Calculated properties

When the (110) surface of HfZrRuRh in F-43m (4.6 Å film) is calculated with DFT (r2SCAN), the mean nearest-neighbour (NN) spacing is 2.639 angstrom, the height difference between the highest and lowest nuclei in the film is 2.351 angstrom and the smallest interatomic separation is 2.631 angstrom.
When the (100) surface of Y2Pd2Al in P4/mbm (11.1 Å film) is calculated with DFT (r2SCAN), the mean nearest-neighbour (NN) spacing is 2.746 angstrom, the height difference between the highest and lowest nuclei in the film is 10.07 angstrom and the smallest interatomic separation is 2.640 angstrom.
We ran DFT (PBEsol) on the (11-20) surface of CoCuAl3 in R3m (6.8 Å film) and found that its mean nearest-neighbour (NN) spacing is 2.464 angstrom, its height difference between the highest and lowest nuclei in the film is 5.768 angstrom and its smallest interatomic separation is 2.265 angstrom.
When a Pb2 Se1 Sn2 Te3(100) slab in C2/m, monoclinic (7.3 Å thick film) is calculated with DFT (r2SCAN), the mean nearest-neighbour (NN) spacing is 2.995 angstrom, the height difference between the highest and lowest nuclei in the film is 6.837 angstrom and the smallest interatomic separation is 2.910 angstrom.
When a thin film exposing the (110) face of Pt4 Rh1 (approximately 9 Å thick, {210} in cubic notation, with palladium replacing the outermost platinum) is calculated with DFT (PBEsol), the mean nearest-neighbour (NN) spacing is 2.678 angstrom, the vertical height h between the lowest and highest atoms is 7.571 angstrom and the separation between a replacement atom and the closest atom in the rest of the thin film is 2.649 angstrom.
When the (010) surface of Sc3BiS6 in P21/m (7.5 Å film) is calculated with hybrid DFT (HSE06), the mean nearest-neighbour (NN) spacing is 2.472 angstrom, the height difference between the highest and lowest nuclei in the film is 6.579 angstrom and the smallest interatomic separation is 2.384 angstrom.
We ran DFT (r2SCAN) on a Fe1 Pt2 Zr5(100) slab in Pbam, orthorhombic (3.6 Å thick film) and found that its mean nearest-neighbour (NN) spacing is 2.536 angstrom, its height difference between the highest and lowest nuclei in the film is 2.334 angstrom and its smallest interatomic separation is 2.326 angstrom.
We ran r2SCAN+D3(BJ) on a freestanding sheet of Pd1 Ta1 Te5 in Cmcm, orthorhombic (2-layer stack) and found that its mean nearest-neighbour (NN) spacing is 2.731 angstrom, its vertical height h between the lowest and highest atoms is 11.27 angstrom and its average interlayer distance d is 6.740 angstrom.